Simulation summary

1. monolayer WSe$_{2}$ stacked on monolayer SnS$_{2}$: r2SCAN+rVV10 with HSE06 band edges E$_{c}$(top layer) - E$_{c}$(bottom layer) 1.35 eV